First-principles data

(100)-oriented C1 Ge4 Si5 surface (No. 44), t$_{film}$ = 3.7 Å by PBEsol0 => VBM depth below vacuum 5.76 eV
K2HfCl6 (Fm-3m) by GGA-PBE => largest normal-mode wavenumber at the simulation cell's Brillouin-zone center 324.8 cm⁻¹